DFT results

| Compound | Space group | Case | Method | Remark | Result |
|---|---|---|---|---|---|
| Ag₅Se₄ | I4/m | - | r²SCAN | - | average DOS within approximately ±0.2 eV of the Fermi level 0.460 states/eV per atom |
| MgZn5S5Te | P3m1 | - | r²SCAN | - | a-axis length 3.928 Å; unit-cell parameter c 19.34 Å |
| In5GaP5As | Cm | Al substituting for In (site 1 of 5), 1 in 15 | DD-r2SCANH | - | calculated widest gap in the density of states around E_F 1.571 eV; calculated occupied-unoccupied gap 1.571 eV |
| ordered GeS₀.₂₅Se₀.₇₅ | P2₁/m | neutral vacant selenium site (Va_Se) (site 1 of 3), 32-atom cell, from the pure elements | LAK | doubtful: it includes the strain energy of another functional's geometry | formation enthalpy 2.0 eV |
| AgSb₂Te₄ | R-3m | 2D sheet, 1 layer | HSE06+D3(BJ) | doubtful: it includes the strain energy of another functional's geometry | ΔH_f 0.0 eV per atom |
| Sr2ScNbO6 | P21/c | (010) surface, 5.7 Å film | HSE06 | - | surface energy per unit area 1.1 J/m² |
| CsReF₆ | R-3 | oxygen incorporated on the fluorine sublattice (O_F), 1 in 18 | HSE06 | - | calculated widest gap in the density of states around E_F 2.933 eV; calculated occupied-unoccupied gap 1.869 eV; total spin moment per cell 5 μ_B; largest on-site spin moment 1.721 μ_B |
| Ca₅InSi₂ | Fmmm | neutral silicon interstitial (Siᵢ), 32-atom cell, from the pure elements | PBEsol | - | formation enthalpy 0.4 eV |
| Sc3Si5 | P1 | - | r²SCAN | - | a-axis length 5.327 Å; b-axis lattice constant 6.914 Å; unit-cell parameter c 8.429 Å |
| ordered Hf₀.₅Zr₁.₅Ni₂GaSb | C2 | - | r²SCAN | - | mixing energy relative to Zr₂Ni₂GaSb and Hf₂Ni₂GaSb in the I-42d structure 0.485 meV atom⁻¹ |
| PtCoGe | P3m1 | (11-20)-oriented surface, 8.1 Å film | HSE12s | doubtful | work function φ 4.9 eV |
| Au₃Cu₃Ga | P6₃/m | (0001)-oriented surface, 11.2 Å film | PBEsol | - | work function φ 5.1 eV |